| Formula | Symmetry | Functional | V/N [A^3/atom] |
|---|---|---|---|
| monoclinic Zn4CdMgO6 | Cm, monoclinic | GGA-PBEsol | 12.5 |